First-principles data

DFT-HSE06 gives the rhombohedral Ni<sub>3</sub>Se<sub>2</sub> (10-10) surface (8.6 Å slab) a theoretical energy gap of 0.00 eV.

PBEsol+DMFT gives the tetragonal Y<sub>2</sub>CoAg (110) surface [P4/mmm] (7.1 Å slab) a theoretical energy gap of 0.00 eV.